Simulation summary

the first transition state in the aqueous cleavage of the Si-N bond of Si(NHSiH3)2(NH2)-NHSiH3 (a cluster model of silicon nitride) by H2PO4⁻ (3 further explicit waters, etchant at 1 mol/L, associative path; at this point: Si-O forms) was studied in ωB97M-V/SMD//B3LYP-D4, where its Si-N WBO (bond to leaving group) equals 0.74, its q$_{IAO}$(central Si) equals 1.73 e, its IAO-derived partial atomic charge on the N being displaced equals -1.18 e and its bond order (Wiberg) of the nascent Si–O bond equals 0.16.
Within r²SCAN+rVV10, the band of the bend of OH bonded to Si (mixed with the motion of the slab's own bonds; the higher in wavenumber of 2 such; one mode per cell) at the reacting site before the step O-H* + SiHCl3 → O-SiHCl2* + HCl on amorphous SiO$_2$ surface carrying 4.1 × 10¹⁴ OH/cm² (A$_{cell}$ = 1.5 nm²) (remark: not checked against measurements; one small patch, and a learned potential made the glass; less sure, as it couples to atoms that were held) is found to have an IR intensity per cell from the dynamic dipole normal to the surface of 79 km/mol.
A $\mathrm{Mn_{Zr}}$ center in monoclinic ZrO$_2$ (total spin moment of 4 μB in the -1 charge state and 5 μB in the -2 charge state) was studied in r²SCAN (remark: such barriers missed their lab check, and real ones can be far lower), where its Marcus electron-capture barrier, q = -1 equals 0.04 eV.
the reaction RuF2* + H* → RuF* + HF* on Al/Ru-terminated RuAl(110) was studied in RPBE//rev-vdW-DF2 (remark: this method puts whole depositions too far uphill), where its Δ$_r$E for separately adsorbed species equals 0.75 eV.
An O atom (bonded to 2 In and 1 Ga; 3.01 Å from the defect) at an O vacancy holding one H (charge +1; as H on metal; the missing O was bonded to 2 In and 2 Ga; nearest metals Ga at 1.8 Å, Ga at 2.6 Å, In at 2.7 Å, Ga at 3.5 Å and Ga at 3.5 Å) in amorphous InGaO_x (In/Ga = 2/1) was studied in LAK on r²SCAN geometries (remark: such values missed their lab check; a learned potential made the glass; includes a lasting rearrangement of the glass), where its electric quadrupole coupling constant C_Q of the O-17 nucleus equals 5.48 MHz.
Within r²SCAN on HSE06 geometries, Si on Al's site next to Si on Al's site in α-Al2O3 (R-3c) (charge +1, spin 1/2, about C1 symmetry, nucleus: O with 1 Si at 1.73 Å and 3 Al at 1.89 to 2.10 Å, 1.73 Å from the atom with the most spin) (remark: this charge is never the stable one) is found to have a spin density integrated over the atom's Voronoi cell of 0.061 electrons.
oxygen interstitial near the heterointerface of an amorphous Al$_2$O$_3$ film on amorphous InGaZnO$_4$ (4.1 Å into the amorphous InGaZnO4 from interface 2, bonded to 1 Ga + 1 O + 1 Zn at charge 0, bonded to 1 Al + 2 In + 1 Zn at charge -2) was studied in HSE (remark: one site in one model; its depth differs with its charge), where its total spin magnetization in charge state -1 equals 1 μ_B, its minimum bond length at the O atom (O–Al bond), charge state -1 equals 1.861 Å, its intrinsic atomic orbital charge, O atom, q = -1 equals -0.59 e and its largest atomic Hirshfeld spin population, on O, charge state -1 equals 0.66 μ_B.
An O atom (bonded to 3 In; 3.98 Å from the defect) at an O vacancy holding one H (charge +1; as H on metal; the missing O was bonded to 3 In and 1 Zn; nearest metals In at 2.2 Å, In at 2.3 Å, Zn at 2.7 Å, In at 2.7 Å and Zn at 3.6 Å) in amorphous phase of In-Ga-Zn-O with 10:1:1 cation stoichiometry was studied in r²SCAN (remark: not checked against measurements; a learned potential made the glass; without the cell's charged background, about 0.2 eV higher per unit of positive charge; with the core hole its sign may differ), where its initial-state O 1s binding energy relative to the average for oxygen in the defect-free film equals -0.04 eV and its O 1s binding energy shift in the initial-state approximation, relative to the same atom without the defect equals 0.00 eV.
gaseous Si(iPr)4 (name: tetraisopropylsilane) was studied in binary-encounter-Bethe (BEB) theory on G0W0 levels//ωB97X-D3(BJ) (remark: not checked against measurements), where its σ$_{ion}$ (total, electron impact, 70 eV) equals 40.2 Å², its σ$_{ion}$ (total, electron impact, 100 eV) equals 38.6 Å², its σ$_{ion}$ (total, electron impact, 200 eV) equals 30.0 Å², its σ$_{ion}$ (total, electron impact, 500 eV) equals 17.3 Å² and its σ$_{ion}$ (total, electron impact, 1000 eV) equals 10.4 Å².
Within ωB97M-V/SMD//B3LYP-D4, the aqueous reaction H2O + Si(OH)3(SiF3) → SiHF3 + Si(OH)4 (undissociated molecules at 1 mol/L in pure water, no explicit solvent) (remark: checked against only a few measurements) is found to have a ΔG of reaction (25 °C) of -138.6 kJ mol⁻¹ and an electronic reaction energy ΔE of -122.4 kJ mol⁻¹.
Within RPBE//rev-vdW-DF2, MoBr$_4$/N(CH$_3$)$_2$-covered tetragonal MoSi$_2$(112) (Si-terminated, 4.0 N(CH$_3$)$_2$/nm²) (lateral cell area: 1.24 nm²) (remark: the same calculation in rev-vdW-DF2 missed its lab check on clean surfaces; an adsorbed state may be short-lived; it may split as it lands; it binds differently on the clean surface) is found to have a change in adsorption energy relative to the clean surface (positive = weaker binding) of 1.80 eV.
Within GGA-PBEsol, the band of the Ru-C stretch of CH bonded to two C and Ru (one mode per cell) at the reacting site after the step RuCp2 → C10H9Ru* + H* (RuCp2 dissociates at a C-H bond of a ring) on clean (0001) surface of ruthenium (A$_{cell}$ = 1.0 nm²) (remark: the product may have lower forms) is found to have a bond length averaged over the stretching bonds of 2.171 Å.
Within DD-RSH-CAM, a $\mathrm{Au_{i}}$ center in zinc-blende AlSb is found to have a minimum Au–Al interatomic distance in charge state +1 of 2.60 Å, a minimum Au–Al interatomic distance in charge state 0 of 2.65 Å and a minimum Au–Al interatomic distance in charge state -1 of 2.60 Å.
an isolated Mn adatom on Ir(111) under 3% biaxial compressive strain was studied in transition-state theory on PBEsol with r²SCAN+rVV10's prefactor (remark: not checked against measurements; only a scale, as the barrier is under 3 kT), where its single-path hopping rate in the most favorable direction at 400 °C equals 1.2e+11 s⁻¹.
An O atom (bonded to 2 Ga and 1 Zn at 1.81 to 2.04 Å) in amorphous Ga-Zn oxide (Ga:Zn = 2:1) (defect-free, quenched sample 8) was studied in r²SCAN with semicore states (remark: such values missed their lab check; a learned potential made the glass), where its electric quadrupole coupling constant C_Q of the O-17 nucleus equals 5.18 MHz.
The ($\mathrm{Zr_{Hf}}$ + $\mathrm{Sc_{Hf}}$) complex in ferroelectric orthorhombic HfO$_2$ (charge 0, spin 1/2, about C1 symmetry, nucleus: Hf with 7 O at 2.02 to 2.25 Å, 2.25 Å from the atom with the most spin) was studied in HSE (remark: the electron may be partly the host's own; the isotropic part lacks core polarization), where its A$_{iso}$(¹⁷⁷Hf) equals -14.9 MHz and its axial part (A∥ − A$_{iso}$)/2 of the ¹⁷⁷Hf hyperfine tensor equals -0.72 MHz.
Within r²SCAN ΔSCF, an O atom (neighbours Ga at 1.93 Å (which has 4 O), In at 2.04 Å (4 O), In at 2.22 Å (5 O), Zn at 2.23 Å (5 O); 2.28 Å from the defect) at an O vacancy holding one H (charge -1; as H on metal; the missing O was bonded to 1 In, 2 Ga and 1 Zn; nearest metals Ga at 1.8 Å, Ga at 2.2 Å, In at 2.5 Å, Ga at 3.0 Å and Zn at 3.2 Å) in amorphous phase of In-Ga-Zn-O with 3:2:1 cation stoichiometry (remark: not checked against measurements; a learned potential made the glass; it may ionize in a larger cell; metals trap two of the electrons, and in HSE06 such forms are almost never as stable as charge +1; includes a lasting rearrangement of the glass; without the cell's charged background, about 0.2 eV higher per unit of positive charge) is found to have an O 1s core-level shift (CLS) from the mean O binding energy in the pristine film of -0.47 eV.
Within r²SCAN with semicore states, an O atom (bonded to 1 Ga and 3 Zn at 1.96 to 2.06 Å) in amorphous phase of In-Ga-Zn-O with 1:3:6 cation stoichiometry (non-defective cell, melt-quench realization 6) (remark: such values missed their lab check; a learned potential made the glass) is found to have an electric quadrupole coupling constant C_Q of the O-17 nucleus of 3.28 MHz.
A Hf atom (bonded to 5 O at 1.91 to 2.18 Å; 3.5 Å from the defect's centre; 2.8 Å into the amorphous Hf0.5Zr0.5O2 from the SiO2/Hf0.5Zr0.5O2 interface nearest the channel's lower face) at interstitial H (charge +1; 1.0 Å into the amorphous Hf0.5Zr0.5O2 from the SiO2/Hf0.5Zr0.5O2 interface nearest the channel's lower face) in a stack of Hf0.5Zr0.5O2/SiO2 on Si(001) was studied in HSE (remark: one small model of the interface), where its ground-state intrinsic atomic orbital (IAO) charge on the hafnium atom equals 1.59 e.
Within HSE06 on r²SCAN geometries, an O atom (bonded to 2 Ga and 1 Zn; 3.41 Å from the defect) at an O vacancy (charge 0; the missing O was bonded to 2 Ga and 1 Zn; nearest metals Ga at 1.6 Å, Zn at 1.7 Å, Ga at 2.8 Å, Zn at 3.0 Å and Ga at 3.2 Å) in amorphous GaZnO_x (Ga/Zn = 1/1) (remark: such values missed their lab check; a learned potential made the glass) is found to have an electric quadrupole coupling constant C_Q of the O-17 nucleus of 4.44 MHz.
Within optB86b-vdW, a 5-layer stack of MoSe2 in AbA BcB CaC AbA BcB stacking (sites lettered from the bottom, anions in capitals) (remark: not checked against measurements; sensitive to the choice of valence shells) is found to have an interlayer binding energy per interface of 24.98 meV Å⁻².
Within r²SCAN, a near-interface V_O–H defect in the m-HfO$_2$(001)/a-SiO$_2$ stack (distance to interface 1 = 2.5 Å, in m-HfO$_2$) (remark: one site in one model; a nearby site is lower; a lower state of another sort isn't counted; not checked against measurements) is found to have an energy gain on capture of a free H atom (positive if bound) without change of the charge state +1 of 3.71 eV and a binding energy (positive if bound) relative to a free H atom (Fermi level at mid-gap of monoclinic HfO2) of 3.19 eV.
The ($\mathrm{V_{N}}$ + $\mathrm{As_{N}}$) complex in wurtzite GaN (P6$_3$mc, No. 186) (total spin moment of 1 μB in the +2 charge state and 0 μB in the +1 charge state) was studied in r²SCAN (remark: one charge is never the lowest (negative U); one charge would lose its carrier to a band), where its mass-weighted structural difference ΔQ = (Σ m$_i$ ΔR_i²)^½ between charge states +2 and +1 equals 2.89 amu^½ Å and its max. atomic displacement, +2/+1 equals 0.19 Å.
Within HSE, Pt on Zn's site in ZnTe (F-43m) is found to have a minimum Pt–Te interatomic distance in charge state -2 of 2.57 Å and a displacement of Pt from the lattice site in charge state -2 of 0.03 Å.